Task: estimate the r2SCAN meta-GGA result for As2LaRu (I4/mmm).
Answer: Fermi-level DOS projected onto La 5d orbitals (per eV per La atom) 0.34, Fermi-level DOS projected onto La 4f orbitals (per eV per La atom) 0.061, Fermi-level DOS projected onto Ru 4d orbitals (per eV per Ru atom) 0.40, Fermi-level DOS projected onto As 4s orbitals (per eV per As atom) 0.018 and Fermi-level DOS projected onto As 4p orbitals (per eV per As atom) 0.19

Task: estimate the r2SCAN meta-GGA result for Ga5MnV (Cmmm).
Answer: on-site magnetic moment m_V 0.21 μB and on-site magnetic moment m_Mn 3.01 μB

Task: estimate the r2SCAN+rVV10 result for Cl4K2Mg (I4/mmm).
Answer: average Bader charge of K 0.88 e, average Bader charge of Mg 1.74 e and average Bader charge of Cl -0.87 e

Q: What does r2SCAN meta-GGA give for Cu6FeGeS8 (F-43m)?
A: The 3d-projected electron count per Cu site in the occupied bands is 9.6, the normalized first moment of the occupied Cu 3d projected density of states about EF is -2.33 eV, the 3d-projected electron count per Fe site in the occupied bands is 6.2, the normalized first moment of the occupied Fe 3d projected density of states about EF is -3.77 eV, the 4s-projected electron count per Ge site in the occupied bands is 1.3 and the normalized first moment of the occupied Ge 4s projected density of states about EF is -10.55 eV.